SOGGA11 run on SrRh2Zn2 (I4/mmm, No. 139), neutral zinc on the rhodium site (Zn_Rh) (6-fold site), 30-site supercell finished: density of states within about 0.4 eV of the Fermi level = 0.572 states/eV per atom
HSE06 hybrid DFT run on MgY2Sn9 (P4/mmm, No. 123), hafnium at the yttrium position (Hf_Y), 1-in-4 replacement finished: density of states within about 0.4 eV of the Fermi level = 0.403 states/eV per atom
DFT (PBEsol) run on Sc3Cu2Zn (P4/mmm, No. 123), palladium at the copper position (Pd_Cu), Pd doping level: 12.5% finished: density of states within about 0.4 eV of the Fermi level = 0.819 states/eV per atom
OFR2 run on Sn4CdHgSe2Te4 (C2, No. 5) finished: density of states within about 0.4 eV of the Fermi level = 0.333 states/eV per atom
vdW-DF3-opt2 run on Cu3AlS4 (I-42m, No. 121), neutral missing copper atom (v_Cu) (site 2 of 2), 40-site supercell finished: density of states within about 0.4 eV of the Fermi level = 0.649 states/eV per atom
DFT (PBEsol) run on In3Ga2Te5 (C2/m, No. 12), neutral indium on the tellurium site (In_Te) (site 1 of 3), 30-site supercell finished: density of states within about 0.4 eV of the Fermi level = 0.359 states/eV per atom
HSE06 hybrid DFT run on BaMg2Au2 (I4/mmm), Li substituting for Au, 1 in 10 finished: density of states within about 0.4 eV of the Fermi level = 0.453 states/eV per atom
r2SCAN meta-GGA run on V4C2Si (Cmcm, No. 63), germanium at the silicon position (Ge_Si), 1-in-6 replacement finished: density of states within about 0.4 eV of the Fermi level = 0.570 states/eV per atom
AM05 run on Co3Si (P63/mmc, No. 194), silver at the silicon position (Ag_Si), 1-in-6 replacement (remark: doubtful: the cells may be in different spin or electronic states, so their differences needn't come from the stated change) finished: density of states within about 0.4 eV of the Fermi level = 1.328 states/eV per atom
HISS run on Hf8C4N3 (C2/m), neutral Hf vacancy (next to 2 C and 3 N), 30-atom cell finished: density of states within about 0.4 eV of the Fermi level = 0.172 states/eV per atom
rev-vdW-DF2 run on Nb4VSi3 (C2/c) finished: density of states within about 0.4 eV of the Fermi level = 0.616 states/eV per atom
OFR2 run on Sn3InGe11C3 (P1, No. 1), far configuration finished: density of states within about 0.4 eV of the Fermi level = 0.141 states/eV per atom
v2-sregTM run on YCu3O4 (Pm-3n, No. 223) finished: density of states within about 0.4 eV of the Fermi level = 0.396 states/eV per atom
DFT-LDA run on CsCl-type CoSi (Pm-3m, No. 221) finished: density of states within about 0.4 eV of the Fermi level = 0.691 states/eV per atom, spin polarisation near the Fermi level = -37.37 %, largest spin moment on one atom = 0.515 μB
OFR2 run on D022 VPd3 (I4/mmm) finished: density of states within about 0.4 eV of the Fermi level = 0.866 states/eV per atom, spin polarisation near the Fermi level = 35.25 %, largest spin moment on one atom = 0.865 μB
r²SCAN+rVV10 run on SrCu2O3 (Cmmm, No. 65), tantalum at the strontium position (Ta_Sr), 1-in-6 replacement finished: density of states within about 0.4 eV of the Fermi level = 0.327 states/eV per atom